Calculated properties

With SevenNet-l3i5 (machine-learned potential), we obtain for Ru2Pt (Immm, orthorhombic) a formation enthalpy of 0.0 eV atom⁻¹.
Calculations on O substituting for N (site 2 of 6) in ScAlN2 (P3m1) (1 in 18) with LDA (remark: doubtful) yield a net spin magnetic moment per cell of 0.212 Bohr magnetons and a maximum atom-resolved spin moment of 0.043 Bohr magnetons.
With PBE, we obtain for the (110) surface of CsCl-type IrGa (Pm-3m) (8.7 Å film) an average nearest-neighbor distance of 2.591 Å, a film thickness measured between the outermost atomic centers of 6.885 Å and a shortest interatomic distance of 2.542 Å.
With LDA, we obtain for the TiSi(010) surface (Cmmm, orthorhombic) (12.4-Å-thick slab) a density of states within about 0.2 eV of the Fermi energy of 0.680 states/eV per atom.